DFT results

TaAu2 (space group P6/mmm), (10-11) surface by r2SCAN+rVV10 -> surface energy 2.06 J m-2
Sr2AlRhO6 (space group Cm, no. 8), (010)-oriented surface by r2SCAN -> surface energy 1.13 J m-2
V3CoBe3B2 (space group P-62m), (11-22) surface, no spin by r2SCAN -> surface energy 3.33 J m-2
AlHf4N3 (space group P63/mmc, no. 194), (10-10)-oriented surface by r2SCAN -> surface energy 1.90 J m-2
Cs4Sc2S5 (space group P-1, no. 2), (01-1)-oriented surface by r2SCAN -> surface energy 0.16 J m-2
RbAg2Au3 (space group P6/mmm, no. 191), (11-21)-oriented surface by r2SCAN -> surface energy 0.62 J m-2
LaGaTeO6 (space group P312, no. 149), (20-21)-oriented surface by r2SCAN (remark: may be polar) -> surface energy 1.28 J m-2
RbSbTeO6 (space group Imma, no. 74), (112)-oriented surface by r2SCAN (remark: may be polar) -> surface energy 1.24 J m-2